First-principles data

At the r²SCAN level, monoclinic Ag4Cd8Tl4S15Cl (Cm) shows an a-axis lattice constant of 25.05 Å, a b lattice parameter of 8.393 Å and a c of 8.373 Å.
According to r²SCAN, triclinic Pt5Cu3 (P1) has an a-axis lattice constant of 4.688 Å, a b lattice parameter of 4.691 Å and a c of 5.410 Å.
At the GGA-PBEsol level, Fe2PtAu (P4/mmm) shows an a-axis lattice constant of 2.710 Å, a c of 7.570 Å, a ρ_calc of 15.05 g/cm^3, an average distance from each atom to its closest neighbor of 2.661 Å and a smallest interatomic separation of 2.645 Å.
At the r²SCAN level, triclinic K2Cu3Se4O12 (P-1) shows an a-axis lattice constant of 5.432 Å, a b lattice parameter of 7.244 Å and a c of 8.378 Å.
According to r²SCAN, orthorhombic GaAl7N8 (Fmm2) has an a-axis lattice constant of 6.590 Å, a b lattice parameter of 8.407 Å and a c of 11.42 Å.
According to r²SCAN, a substitutional zinc impurity at the gallium site (site 2 of 2) in triclinic InGaP2 (P1) (1 in 8) has an a-axis lattice constant of 3.994 Å, a b lattice parameter of 6.946 Å, a c of 6.971 Å, a ⟨dNN⟩ (dopant site, 4-fold coordination) of 2.377 Å and a relative change in volume per atom of -0.217 %.
According to GGA-PBEsol, monoclinic In2Ga2STe3 (Cm) has an a-axis lattice constant of 7.146 Å, a b lattice parameter of 4.147 Å, a c of 13.65 Å, a ρ_calc of 6.540 g/cm^3, an average distance from each atom to its closest neighbor of 2.858 Å and an average distance d_avg from S to the 6 nearest atoms of 2.769 Å.
According to GGA-PBEsol, a substitutional zinc impurity at the gallium site in hexagonal Nb2GaN (P63/mmc) (25% Zn) has an a-axis lattice constant of 3.111 Å, a c of 13.28 Å, a ⟨dNN⟩ (dopant site, 12-fold coordination) of 2.965 Å and a relative change in volume per atom of -0.171 %.
According to rVV10, trigonal MnS2 (manganese disulphide) (P-3m1) has an a-axis lattice constant of 3.384 Å, a c of 5.457 Å, a ρ_calc of 3.654 g/cm^3, an average distance from each atom to its closest neighbor of 2.355 Å and a mean interlayer spacing ⟨d⟩ of 5.457 Å. In the lab, MnS2 (hauerite, Pa-3) shows a density of 3.48 g/cm³ (from X-ray cell).
According to r²SCAN, trigonal MgZn5Se2Te4 (P3m1) has an a-axis lattice constant of 4.245 Å and a c of 21.05 Å.
According to r²SCAN, Ru8GeSi7 (P4/mmm) has an a-axis lattice constant of 4.133 Å and a c of 11.72 Å.
At the r²SCAN level, a substitutional indium impurity at the silver site in hexagonal SrAg3Al2 (P6/mmm) (1 in 18) shows an a-axis lattice constant of 5.801 Å, a c of 4.268 Å, a ⟨dNN⟩ (dopant site, 8-fold coordination) of 2.891 Å and a relative change in volume per atom of 0.821 %.
At the r²SCAN level, a substitutional barium impurity at the lanthanum site in tetragonal La2Pt3Ga4Al (P-4m2) (1 in 8) shows an a-axis lattice constant of 4.323 Å, a c of 10.66 Å, a ⟨dNN⟩ (dopant site, 16-fold coordination) of 3.427 Å and a relative change in volume per atom of 1.255 %.
According to GGA-PBEsol, a substitutional titanium impurity at the tantalum site in tetragonal TaMnPd6 (P4/mmm) (1 in 4) has an a-axis lattice constant of 3.883 Å, a c of 7.748 Å, a ⟨dNN⟩ (dopant site, 12-fold coordination) of 2.731 Å and a relative change in volume per atom of -0.485 %.
At the r²SCAN level, orthorhombic MgLa2 (Cmcm) shows an a-axis lattice constant of 3.947 Å, a b lattice parameter of 17.92 Å, a c of 5.752 Å, a ρ_calc of 4.932 g/cm^3, an average distance from each atom to its closest neighbor of 3.431 Å and a smallest interatomic separation of 3.419 Å.
According to r²SCAN, a substitutional molybdenum impurity at the vanadium site in tetragonal Ta5VSn2 (P-4m2) (1 in 4) has an a-axis lattice constant of 5.263 Å, a c of 5.215 Å, a ⟨dNN⟩ (dopant site, 14-fold coordination) of 3.059 Å and a relative change in volume per atom of 0.184 %.
According to r²SCAN, a substitutional zinc impurity at the titanium site in C15 TiCo2 (Fd-3m) (1 in 8) has an a-axis lattice constant of 6.566 Å, a ⟨dNN⟩ (dopant site, 16-fold coordination) of 2.742 Å and a relative change in volume per atom of -0.573 %.
According to r²SCAN, tetragonal Sc2RhZn (P4/mmm) has an a-axis lattice constant of 3.240 Å, a c of 6.719 Å, a ρ_calc of 6.077 g/cm^3, an average distance from each atom to its closest neighbor of 2.817 Å and a smallest interatomic separation of 2.791 Å.
According to r²SCAN, a substitutional silver impurity at the rhodium site (11-fold site) in tetragonal ZrRh5Si (P4/mmm) (1 in 20) has an a-axis lattice constant of 3.967 Å, a c of 6.688 Å, a ⟨dNN⟩ (dopant site, 2-fold coordination) of 2.498 Å and a relative change in volume per atom of 0.777 %.
According to r²SCAN, a substitutional selenium impurity at the nitrogen site in trigonal Ti2N (dititanium nitride) (P-3m1) (1 in 9) has an a-axis lattice constant of 3.058 Å, a c of 4.821 Å, a ⟨dNN⟩ (dopant site, 6-fold coordination) of 2.347 Å and a relative change in volume per atom of 5.459 %.
According to r²SCAN, a substitutional selenium impurity at the phosphorus site in monoclinic InAl4PAs4 (Cm) (1 in 5) has an a-axis lattice constant of 13.41 Å, a b lattice parameter of 4.052 Å, a c of 9.933 Å, a ⟨dNN⟩ (dopant site, 4-fold coordination) of 2.602 Å and a relative change in volume per atom of 0.425 %.
At the r²SCAN level, a substitutional gallium impurity at the silicon site (site 5 of 8) in trigonal Si8Ge5Sn3 (P3m1) (1 in 24) shows an a-axis lattice constant of 4.025 Å, a c of 26.78 Å, a ⟨dNN⟩ (dopant site, 4-fold coordination) of 2.448 Å and a relative change in volume per atom of 0.190 %.
According to r²SCAN, MnAu4Ag (P4/mmm) (remark: not the ground state) has an a-axis lattice constant of 3.437 Å, a c of 8.779 Å, a ρ_calc of 15.22 g/cm^3, an average distance from each atom to its closest neighbor of 2.825 Å and a smallest interatomic separation of 2.800 Å.
At the r²SCAN level, a substitutional oxygen impurity at the nitrogen site (next to 6 Sc) in rhombohedral Sc6AlN7 (R-3) (1 in 14) shows an a-axis lattice constant of 8.300 Å, a c of 7.688 Å, a ⟨dNN⟩ (dopant site, 6-fold coordination) of 2.266 Å and a relative change in volume per atom of -0.478 %.